Q: What does r2SCAN meta-GGA give for an O atom (bonded to 2 In, 1 Ga and 1 Zn; 3.35 Å from the defect) at an O vacancy holding one H (charge +1; as H on metal; the missing O was bonded to 2 In, 1 Ga and 1 Zn; nearest metals Ga at 1.8 Å, In at 2.2 Å, In at 2.3 Å, Zn at 2.4 Å and In at 3.6 Å) in a-InGaZnO4 obtained at a quenching rate of 270 K ps⁻¹ (remark: not checked against measurements; a learned potential made the glass; without the cell's charged background, about 0.2 eV higher per unit of positive charge; with the core hole its sign may differ)?
A: The initial-state O 1s core-level shift (CLS) from the mean O binding energy in the defect-free film is 0.05 eV and the initial-state O 1s core-level binding energy shift relative to the same atom in the defect-free structure is 0.13 eV.

Task: estimate the r2SCAN meta-GGA result for an O atom (bonded to 1 Ga and 2 Zn; 3.70 Å from the defect) at an O vacancy holding two H (charge +2; as one H on metal and a hydroxyl; the missing O was bonded to 1 In, 1 Ga and 2 Zn; nearest metals In at 2.0 Å, Zn at 2.2 Å, Zn at 2.4 Å, Ga at 2.6 Å and Zn at 3.5 Å) in amorphous indium gallium zinc oxide with an atomic ratio of In:Ga:Zn = 1:1:2 (remark: not checked against measurements; a learned potential made the glass; includes a lasting rearrangement of the glass; without the cell's charged background, about 0.2 eV higher per unit of positive charge; with the core hole its sign may differ).
Answer: initial-state O 1s core-level shift (CLS) from the mean O binding energy in the defect-free film 0.25 eV and initial-state O 1s core-level binding energy shift relative to the same atom in the defect-free structure 0.20 eV

Q: What does r2SCAN meta-GGA give for an O atom (bonded to 1 In, 1 Ga and 1 Zn; 1.95 Å from the defect) at interstitial H (charge -1; as a hydroxyl; nearest metals Zn at 2.4 Å, Zn at 2.5 Å, Ga at 2.5 Å, Ga at 2.8 Å and In at 3.2 Å) in amorphous indium gallium zinc oxide with an atomic ratio of In:Ga:Zn = 1:1:4 (remark: not checked against measurements; a learned potential made the glass; it may ionize in a larger cell; metals trap two of the electrons, and in HSE06 such forms are almost never as stable as charge +1; includes a lasting rearrangement of the glass; without the cell's charged background, about 0.2 eV higher per unit of positive charge; with the core hole its sign may differ)?
A: The initial-state O 1s core-level shift (CLS) from the mean O binding energy in the defect-free film is -0.30 eV and the initial-state O 1s core-level binding energy shift relative to the same atom in the defect-free structure is -0.27 eV.

Task: estimate the r2SCAN meta-GGA result for an O atom (bonded to 2 In and 2 Ga; to 2 In and 1 Ga without the defect; 3.05 Å from the defect) at an O vacancy holding two H (charge +2; as one H on metal and a hydroxyl; the missing O was bonded to 2 In, 1 Ga and 1 Zn; nearest metals Zn at 2.0 Å, Ga at 2.1 Å, In at 2.5 Å, In at 2.9 Å and Ga at 3.2 Å) in amorphous In-Ga-Zn oxide (In:Ga:Zn = 1:2:1) (remark: not checked against measurements; a learned potential made the glass; without the cell's charged background, about 0.2 eV higher per unit of positive charge; with the core hole its sign may differ).
Answer: initial-state O 1s core-level shift (CLS) from the mean O binding energy in the defect-free film 0.12 eV and initial-state O 1s core-level binding energy shift relative to the same atom in the defect-free structure 0.51 eV

Task: estimate the r2SCAN meta-GGA result for an O atom (bonded to 1 In, 1 Ga and 2 Zn; 3.04 Å from the defect) at interstitial H (charge -1; as H on metal; nearest metals Zn at 1.7 Å, Zn at 1.7 Å, Ga at 2.6 Å, Zn at 2.7 Å and Ga at 3.0 Å) in amorphous In-Ga-Zn oxide (In:Ga:Zn = 1:3:6) (remark: not checked against measurements; a learned potential made the glass; usually not the lowest form at this charge; without the cell's charged background, about 0.2 eV higher per unit of positive charge; with the core hole its sign may differ).
Answer: initial-state O 1s core-level shift (CLS) from the mean O binding energy in the defect-free film 0.12 eV and initial-state O 1s core-level binding energy shift relative to the same atom in the defect-free structure -0.20 eV

Q: What does r2SCAN meta-GGA give for an O atom (bonded to 2 Ga; to 3 Ga without the defect; 3.13 Å from the defect) at an O vacancy (charge 0; the missing O was bonded to 3 Ga; nearest metals Ga at 1.6 Å, Ga at 1.6 Å, Ga at 1.9 Å, Ga at 3.4 Å and Ga at 3.5 Å) in Ga2O3 in the amorphous phase (remark: not checked against measurements; a learned potential made the glass; with the core hole its sign may differ)?
A: The initial-state O 1s core-level shift (CLS) from the mean O binding energy in the defect-free film is -0.67 eV and the initial-state O 1s core-level binding energy shift relative to the same atom in the defect-free structure is -0.34 eV.

Task: estimate the r2SCAN meta-GGA result for an O atom (bonded to 2 In, 1 Ga and 1 Zn; 3.06 Å from the defect) at an O vacancy (charge +2; the missing O was bonded to 2 In and 2 Zn; nearest metals Zn at 1.9 Å, In at 2.2 Å, In at 2.3 Å, Zn at 2.5 Å and In at 3.6 Å) in amorphous In-Ga-Zn oxide (In:Ga:Zn = 3:1:2) (remark: not checked against measurements; a learned potential made the glass; without the cell's charged background, about 0.2 eV higher per unit of positive charge; with the core hole its sign may differ).
Answer: initial-state O 1s core-level shift (CLS) from the mean O binding energy in the defect-free film 0.52 eV and initial-state O 1s core-level binding energy shift relative to the same atom in the defect-free structure 0.21 eV

Task: estimate the r2SCAN meta-GGA result for an O atom (bonded to 3 In; 3.27 Å from the defect) at interstitial H (charge -1; as H on metal; nearest metals In at 2.0 Å, In at 2.1 Å, In at 2.3 Å, Zn at 2.8 Å and Ga at 3.4 Å) in amorphous In-Ga-Zn oxide (In:Ga:Zn = 5:1:3) (remark: not checked against measurements; a learned potential made the glass; usually not the lowest form at this charge; without the cell's charged background, about 0.2 eV higher per unit of positive charge; with the core hole its sign may differ).
Answer: initial-state O 1s core-level shift (CLS) from the mean O binding energy in the defect-free film -0.43 eV and initial-state O 1s core-level binding energy shift relative to the same atom in the defect-free structure 0.09 eV